First-principles data

[ωB97X-D3(BJ)] product complex (PC) of the gas-phase silylation reaction Ta(N(CH3)2)5 + SiH2Cl2 → Ta(N(CH3)2)4(SiHCl2) + HN(CH3)2, S = 0: H–N distance (bond formed in the reaction) = 1.02 Å, Mayer bond index of the H-N bond that the reaction creates = 0.92
[ωB97X-D3(BJ)] transition state of the gas-phase protolysis Ti(N(CH3)2)2Cl2 + HCl → Ti(N(CH3)2)Cl3 + HN(CH3)2, along the singlet reaction coordinate: length of the developing hydrogen–nitrogen bond = 1.34 Å, Mayer bond order of the incipient H···N bond = 0.32